K2TlGaSe6 (space group Cm)
functional: PET-OMAD-S (machine-learned potential)
remark: doubtful: the cell and its end members may not have kept one structure
energy of mixing from KTlSe3 and KGaSe3 in the Cmc21 structure: 55.78 meV/atom